Within r2SCAN + SOC, electrons in ScPS4 [P-1] is found to have a max. power factor/τ (T = 300 K) of 8.5 ×10¹⁰ W/(m K² s), a max. power factor/τ (T = 600 K) of 16 ×10¹⁰ W/(m K² s) and a max. power factor/τ (T = 900 K) of 21 ×10¹⁰ W/(m K² s).
Within HSE06 + SOC, holes in orthorhombic KCdF3 [Pnma] is found to have a max. power factor/τ (T = 300 K) of 35 ×10¹⁰ W/(m K² s), a max. power factor/τ (T = 600 K) of 64 ×10¹⁰ W/(m K² s) and a max. power factor/τ (T = 900 K) of 84 ×10¹⁰ W/(m K² s).